compound	symmetry	system	method	remark	result
Cs2Li2TiO4	P-1	-	G₀W₀@r2SCAN	-	computed excess of the least direct gap over the band gap by G0W0, before the exciton 0.12 eV
B6 Ce2 Os9	P6/mmm	-	DFT (PBE)	-	energy of formation -0.16 eV/atom
CaYFe3O8	P1	-	r2SCAN meta-GGA	-	volume 11.8 Å³/atom
cubic perovskite CaFeO3	-	-	r2SCAN meta-GGA	-	density 4.55 g/cm³; energy above competing phases 32 meV/atom; cohesive energy 5.30 eV/atom; states at Fermi level 0.17 per eV per atom
RbLu2TaO6	P21	-	r2SCAN+rVV10	-	density 8.97 g/cm³; energy above competing phases 36 meV/atom; cohesive energy 6.92 eV/atom
spinel FeSc2S4	-	-	r2SCAN meta-GGA	-	energy of formation -1.70 eV/atom
BaTl2	P63/mmc	-	DFT (PBE)	-	energy of formation -0.40 eV/atom
V2Si2O9	P-3m1	-	DFT (PBE)	-	net moment 0.00 μB/atom
P1 S3 Sr1	P2_1/c	-	DFT (PBE)	-	energy of formation -1.14 eV/atom
Mn1 O4 Pt3	Cmmm	transition: Néel	r2SCAN+U fit to orders	-	Curie-Weiss temperature by the fit to orders -88 K
Pd7 Re1	Fm-3m	-	r2SCAN meta-GGA	-	shear modulus 76 GPa; Young's modulus 203 GPa
ScRe3Si8	P4/mmm	-	r2SCAN meta-GGA	-	shear modulus 145.8 GPa; Young's modulus 353 GPa
F2 O2 Rb2 Sn1	I4/mmm	-	QSGW with the vertex	-	band gap by QSGW with the vertex 4.56 eV; least direct gap by QSGW with the vertex 5.66 eV
As1 Li1 O2	P2_1/c	-	HSE06 hybrid DFT	-	computed least direct gap 5.25 eV
Tl2Ti2BrCl5	C2	-	r2SCAN+U+rVV10	-	net moment 0.00 μB/atom
B2 O6 Ta1 Tl1	Cc	-	HSE06 hybrid DFT	-	computed least direct gap 5.20 eV
Co4 Li3 Mn1 O8	P-1	-	r2SCAN meta-GGA	the magnetic order is undecided	largest atomic moment 2.54 μB; magnetisation 0.50 T; lead of parallel spins over the best other order -73 meV per magnetic atom
Ag1 Au1 I6 Rb2	P2_1/c	-	r2SCAN+rVV10	-	energy of formation -0.79 eV/atom
Hg3 Sr4 Tl1	P4/mmm	-	r2SCAN meta-GGA	-	energy of formation -0.56 eV/atom
ScGa	Pm-3m	-	r2SCAN meta-GGA	-	bulk modulus 83 GPa
La6Co13Bi	I4/mcm	-	r2SCAN meta-GGA	-	energy of formation -0.15 eV/atom
ordered BeI1.5Br0.5	C2	-	r2SCAN+rVV10	-	bulk modulus 17 GPa
Cl7 Cs1 Ti2	P2/c	-	r2SCAN+U+rVV10	-	net moment 0.00 μB/atom
Cl2 Os4 Sc2 Zr3	P-4m2	-	DFT (PBE)	-	net moment 0.00 μB/atom